Computed values

oxygen vacancy in amorphous gallium–zinc oxide (Ga:Zn atomic ratio 1:2), mean of 5 O sites, each with 1 Ga + 2 Zn nearest neighbours by DFT-HSE06 (remark: a learned potential made the glass; probably too shallow; leaves out levels buried in the valence band) → occupied KS defect level relative to the CBM, charge state 0 -1.97 eV
one H atom captured in an O vacancy in a-InGaZnO_x (In:Ga:Zn = 1:2:1), site-averaged value by DFT-HSE06 (remark: a learned potential made the glass; not checked against measurements; leaves out levels buried in the valence band, so may be too shallow; some of its traps are shallow in r2SCAN, and may ionise in a larger cell) → occupied KS defect level relative to the CBM, charge state -1 -1.14 eV
H_O (one H on an O site) in amorphous In2O3, site with 4 In neighbours, averaged over 3 sites by DFT-HSE06 (remark: a learned potential made the glass; not checked against measurements; leaves out levels buried in the valence band; some of its traps are shallow in r2SCAN, and may ionise in a larger cell) → occupied KS defect level relative to the CBM, charge state -1 -0.39 eV
oxygen vacancy in amorphous gallium–zinc oxide (Ga:Zn atomic ratio 1:1), mean of 6 O sites, each with 1 Ga + 3 Zn nearest neighbours by DFT-HSE06 (remark: a learned potential made the glass; probably too shallow; leaves out levels buried in the valence band) → occupied KS defect level relative to the CBM, charge state 0 -1.96 eV
oxygen vacancy in amorphous indium–zinc oxide (In:Zn atomic ratio 2:1), site-averaged value by HISS (remark: a learned potential made the glass; leaves out levels buried in the valence band, so may be too shallow; some of its traps are shallow in r2SCAN, and may ionise in a larger cell) → occupied KS defect level relative to the CBM, charge state 0 -1.24 eV
H interstitial in amorphous In-Ga-O (In:Ga = 1:2), site-averaged value by DFT-HSE06 (remark: a learned potential made the glass; not checked against measurements; leaves out levels buried in the valence band, so may be too shallow; some of its traps are shallow in r2SCAN, and may ionise in a larger cell) → filled Kohn-Sham defect level relative to the conduction band minimum (charge -1, as a hydroxyl beside two trapped electrons) -1.29 eV
amorphous indium gallium zinc oxide (In:Ga:Zn = 3:2:1 in atomic ratio) with interstitial hydrogen, site-averaged value by DD-PBE0 (remark: a learned potential made the glass; not checked against measurements; leaves out levels buried in the valence band, so may be too shallow; some of its traps are shallow in r2SCAN, and may ionise in a larger cell) → filled Kohn-Sham defect level relative to the conduction band minimum (charge -1, as a hydroxyl beside two trapped electrons) -1.45 eV
one H sitting in an O vacancy of amorphous In-Ga oxide having In:Ga = 1:5, site-averaged value by HISS (remark: a learned potential made the glass; not checked against measurements; leaves out levels buried in the valence band, so may be too shallow; some of its traps are shallow in r2SCAN, and may ionise in a larger cell) → occupied KS defect level relative to the CBM, charge state -1 -2.02 eV
oxygen vacancy in amorphous indium–zinc oxide (In:Zn atomic ratio 1:5), site-averaged value by DFT-r2SCAN (remark: a learned potential made the glass; probably too shallow; leaves out levels buried in the valence band, so may be too shallow; some of its traps are shallow in r2SCAN, and may ionise in a larger cell) → occupied KS defect level relative to the CBM, charge state 0 -0.34 eV
amorphous indium gallium zinc oxide (In:Ga:Zn = 1:4:1 in atomic ratio) with interstitial hydrogen, site-averaged value by HSE06 (relaxed in HSE06) (remark: a learned potential made the glass; not checked against measurements; leaves out levels buried in the valence band, so may be too shallow; some of its traps are shallow in r2SCAN, and may ionise in a larger cell) → filled Kohn-Sham defect level relative to the conduction band minimum (charge -1, as a hydroxyl beside two trapped electrons) -1.41 eV
oxygen vacancy in amorphous In–Ga–Zn–O (In:Ga:Zn = 1:3:6), site-averaged value by DFT-HSE06 (remark: a learned potential made the glass; probably too shallow; leaves out levels buried in the valence band, so may be too shallow; some of its traps are shallow in r2SCAN, and may ionise in a larger cell) → occupied KS defect level relative to the CBM, charge state 0 -1.70 eV
one H sitting in an O vacancy of amorphous In-Zn oxide having In:Zn = 5:1, site with 4 In neighbours, averaged over 3 sites by DFT-HSE06 (remark: a learned potential made the glass; not checked against measurements; leaves out levels buried in the valence band; some of its traps are shallow in r2SCAN, and may ionise in a larger cell) → occupied KS defect level relative to the CBM, charge state -1 -0.40 eV
one H atom captured in an O vacancy in a-InGaZnO_x (In:Ga:Zn = 10:1:1), site with 4 In neighbours, averaged over 5 sites by DFT-HSE06 (remark: a learned potential made the glass; not checked against measurements; leaves out levels buried in the valence band; some of its traps are shallow in r2SCAN, and may ionise in a larger cell) → occupied KS defect level relative to the CBM, charge state -1 -0.42 eV
oxygen vacancy in amorphous indium–zinc oxide (In:Zn atomic ratio 1:2), site-averaged value by HISS (remark: a learned potential made the glass; leaves out levels buried in the valence band, so may be too shallow; some of its traps are shallow in r2SCAN, and may ionise in a larger cell) → occupied KS defect level relative to the CBM, charge state 0 -1.49 eV
amorphous indium gallium zinc oxide (In:Ga:Zn = 2:1:2 in atomic ratio) with interstitial hydrogen, site-averaged value by DD-PBE0 (remark: a learned potential made the glass; not checked against measurements; leaves out levels buried in the valence band, so may be too shallow; some of its traps are shallow in r2SCAN, and may ionise in a larger cell) → filled Kohn-Sham defect level relative to the conduction band minimum (charge -1, as a hydroxyl beside two trapped electrons) -1.43 eV
O-site vacancy in the amorphous phase of Ga2O3, site-averaged value by DFT-r2SCAN (remark: a learned potential made the glass; probably too shallow; leaves out levels buried in the valence band, so may be too shallow) → occupied KS defect level relative to the CBM, charge state 0 -1.72 eV